fluorinated (-111) face of monoclinic-phase HfO2 carrying 18.3 fluorine atoms per square nanometer, C atom (bonded to O and Co; C-O 1.18 Å, C-Co 1.67 Å) of intact adsorbed CoCp(CO)2, adsorbate coverage of 0.76 per nm² by r2SCAN ΔSCF on r2SCAN+rVV10 geometries (remark: not checked against measurements; the surface is metastable, as it has a lower form; a bond of the surface opens; less sure, as electrons probably drifted into a level that the hole pulls down) => core-level C 1s binding-energy shift (relative to C bonded to O and Co in gaseous CoCp(CO)2) 0.30 eV, final-state (screening) part of the C 1s shift (relative to C bonded to O and Co in gaseous CoCp(CO)2) -1.35 eV
bare W(110) slab, C atom (bonded to H and 2 C, and to 2 W of the surface; one of 3 alike) of intact adsorbed (benzene)(1,3-cyclohexadiene)ruthenium, adsorbate coverage of 0.88 per nm² by PBEsol ΔSCF on r2SCAN+rVV10 geometries (remark: not checked against measurements; partly dissociated, with a bond stretched by over 18%) => core-level C 1s binding-energy shift (relative to C bonded to H, 2 C and Ru in gaseous Ru(C6H6)(chd), a weighted mean over 8 such atoms, after adding the adsorbate-free surface's work function) -0.50 eV
hydroxylated (001) face of anatase-phase TiO2 bearing 4.7 terminal OH groups per square nanometer, C atom (bonded to 3 H and O; one of 4 alike) of intact adsorbed Hf(OMe)4, adsorbate coverage of 0.78 per nm² by PBEsol ΔSCF on r2SCAN+rVV10 geometries (remark: not checked against measurements; the real surface's full reconstruction is left out) => core-level C 1s binding-energy shift (relative to C bonded to 3 H and O in gaseous Hf(OMe)4) -0.27 eV
hydroxylated α-Al2O3(0001), with 15.3 bridging OH per nm², C atom (in a molecule with no bond to the surface; bonded to H and 2 C; one of 5 alike) of intact adsorbed aniline, coverage 0.73 per nm² by PBEsol ΔSCF on r2SCAN+rVV10 geometries (remark: not checked against measurements) => core-level C 1s binding-energy shift (relative to C bonded to H and 2 C in gaseous aniline, a mean over 5 such atoms) -0.56 eV
0.5 ML O(3-fold hollow)/Mo(110)-(2×1), C atom (bonded to H, 2 C and Zr; one of 5 alike) of intact adsorbed ZrCp(NMe2)3, adsorbate coverage of 0.89 per nm² by r2SCAN ΔSCF on r2SCAN+rVV10 geometries (remark: not checked against measurements; at best metastable, as a reacted form is lower; a charge-transfer final state, so the main line may lie higher) => core-level C 1s binding-energy shift (relative to C bonded to H, 2 C and Zr in gaseous ZrCp(NMe2)3, after adding the adsorbate-free surface's work function) 0.16 eV
hydroxylated α-cristobalite SiO2(101) (single silanols, 4.9 OH/nm²), C atom (in C12H15Hf; bonded to H, 2 C and Hf; one of 8 alike) of the adsorbed product of the step O-Hf(MeCp)2(OMe)* → O-HfH(MeCp)2* + H2C=O (earlier: Hf(MeCp)2Me(OMe) binds at O-H and loses Me as CH4), adsorbate coverage of 0.61 per nm² by HSE06 ΔSCF on r2SCAN+rVV10 geometries (remark: not checked against measurements; the product may have lower forms) => core-level C 1s binding-energy shift (relative to C bonded to H, 2 C and Hf in gaseous Hf(MeCp)2Me(OMe), a mean over 4 such atoms) 0.46 eV
model 4 of the polar SiO2/4H-SiC interfaces, C atom (bonded to 1 C at 1.65 Å and 3 Si at 1.88 to 1.95 Å; 1.2 Å from the defect's centre; 1.3 Å into the 4H-SiC from the interface at the Si face (0001) of 4H-SiC) at a regular C-C bond with added 2 H (charge +2; 0.1 Å into the 4H-SiC from the interface at the Si face (0001) of 4H-SiC) in a stack by HSE06 ΔSCF (remark: atoms' shifts narrowly missed their lab check; one small model of the interface; a bond of the stack has broken; the named bond stays whole, and another breaks) => core-level C 1s binding-energy shift (relative to the mean line inside the 4H-SiC without the defect) 1.86 eV
clean m-ZrO2(-111), C atom (bonded to H and 2 C; one of 4 alike) of intact adsorbed MgCp2, adsorbate coverage of 0.75 per nm² by PBEsol ΔSCF on r2SCAN+rVV10 geometries (remark: not checked against measurements; partly dissociated, with a bond stretched by over 18%) => core-level C 1s binding-energy shift (relative to C bonded to H, 2 C and Mg in gaseous MgCp2) -0.94 eV
clean (100) surface of TiN, C atom (bonded to H and 2 C, and to Ti of the surface) of intact adsorbed MgCp2, adsorbate coverage of 0.86 per nm² by r2SCAN ΔSCF on r2SCAN+rVV10 geometries (remark: not checked against measurements; partly dissociated, with a bond stretched by over 18%) => core-level C 1s binding-energy shift (relative to C bonded to H, 2 C and Mg in gaseous MgCp2, after adding the adsorbate-free surface's work function) -2.41 eV, initial-state part of the C 1s shift (relative to C bonded to H, 2 C and Mg in gaseous MgCp2, after adding the adsorbate-free surface's work function) -0.31 eV, final-state (screening) part of the C 1s shift (relative to C bonded to H, 2 C and Mg in gaseous MgCp2, after adding the adsorbate-free surface's work function) -2.10 eV
bare Pt(111) slab, C atom (in CH3; bonded to 3 H, and to Pt of the surface; one of 2 alike) of reacted GaMe3 (split into CH3Ga (on Pt) and 2 × CH3 (on Pt)), adsorbate coverage of 0.94 per nm² by r2SCAN ΔSCF on r2SCAN+rVV10 geometries (remark: not checked against measurements; other products may be lower) => core-level C 1s binding-energy shift (relative to C bonded to 3 H and Ga in gaseous GaMe3, after adding the adsorbate-free surface's work function) -0.82 eV, initial-state part of the C 1s shift (relative to C bonded to 3 H and Ga in gaseous GaMe3, after adding the adsorbate-free surface's work function) 2.01 eV, final-state (screening) part of the C 1s shift (relative to C bonded to 3 H and Ga in gaseous GaMe3, after adding the adsorbate-free surface's work function) -2.83 eV
Si0.5Ge0.5(100)-(2×1):H with one H per dimer atom, C atom (in CH3; bonded to 3 H, and to Si of the surface) of reacted ZnMe2 (split into CH3Zn (on Ge) and CH3 (on Si)), adsorbate coverage of 0.82 per nm² by HSE06 ΔSCF on r2SCAN+rVV10 geometries (remark: not checked against measurements; one random arrangement of the alloy; other products may be lower) => core-level C 1s binding-energy shift (relative to C bonded to 3 H and Zn in gaseous ZnMe2) -0.57 eV
bare Ta(110) slab, C atom (bonded to H and 2 O, and to Ta of the surface) of intact adsorbed HCOOH, adsorbate coverage of 0.81 per nm² by PBEsol ΔSCF on r2SCAN+rVV10 geometries (remark: not checked against measurements) => core-level C 1s binding-energy shift (relative to C bonded to H and 2 O in gaseous HCOOH, after adding the adsorbate-free surface's work function) -3.64 eV